formula & space group & method & remark & theoretical energy gap [eV] \\
\hline
Cs3Na2Br5 & Immm & HSE06 hybrid DFT & - & 5.38 \\
C11H10CdN2O5 & P-1 & HSE06 hybrid DFT & - & 4.15 \\
Cs2NbOF5 & I4mm & HSE06 hybrid DFT & - & 6.39 \\
AgRuO3 & Pmmm & HSE06 hybrid DFT & - & 0.00 \\
BaBr3 & P2_1/m & HSE06 hybrid DFT & - & 0.00 \\
Bi2Sn3S6 & C2/m & HSE06 hybrid DFT & - & 0.47 \\
K3GdGe3O8(OH)2 & Pnma & HSE06 hybrid DFT & - & 5.51 \\
ZnTeF6 & R-3 & r2SCAN meta-GGA & - & 3.91 \\
CsRb2TlCl6 & R-3 & HSE06 hybrid DFT & - & 3.93 \\
Mg3CdO4 & Cmmm & GW (G0W0 from r2SCAN) & - & 4.86 \\
NbMo2Se4S2 & R3m & HSE06 hybrid DFT & - & 0.00 \\
CoPdBr4 & C2/c & r2SCAN+U+rVV10 & - & 1.19 \\
Cs2N2S & C2/c & HSE06 hybrid DFT & - & 2.12 \\
Sr4InN & Cmcm & r2SCAN+rVV10 & - & 0.00 \\
FrGaO2 & Ima2 & HSE06 hybrid DFT & - & 4.51 \\
Y2AgSi2 & C2/m & r2SCAN meta-GGA & - & 0.00 \\
PrNdZn2Sb2O2 & P4mm & HSE06 hybrid DFT & 4f levels left out & 0.78 \\
Zr8NbBi2 & C2/m & r2SCAN meta-GGA & - & 0.00 \\
KLiHgS2 & I-4m2 & HSE06 hybrid DFT & - & 1.96 \\
Ti2Ru5GaB2 & P4/mbm & r2SCAN meta-GGA & - & 0.00 \\
C18H26Cl2N2 & P-1 & HSE06 hybrid DFT & - & 3.37 \\
YMgTe2 & Amm2 & r2SCAN+rVV10 & - & 0.00 \\
CaGeO2(OH)2 & Cc & HSE06 hybrid DFT & - & 5.82 \\
Cr3SeI6Br & P3m1 & HSE06 hybrid DFT & - & 1.41 \\